Simulation summary

amorphous SiO2 with 4.1 OH per nm², reaction AsH3 → AsH2* + H* (with the H going to the surface's O, opening one of the surface's Si-O bonds), 1.45 nm² cell, gas at 10 Pa by transition-state theory on HSE06-D3(BJ)//r²SCAN+rVV10 (remark: r2SCAN+rVV10 missed its lab check on sticking probabilities; one patch of a glass that a learned potential made; the slab has a lower form) → Arrhenius activation energy at 250 °C, relative to the adsorbed state 2.19 eV, log10 of the forward rate constant from the adsorbed state (s⁻¹) at 250 °C -9.0, log10(k_rev/s⁻¹) at 250 °C 2.4, log10 of the site-normalised forward rate (s⁻¹) at 250 °C, reverse step neglected -15.3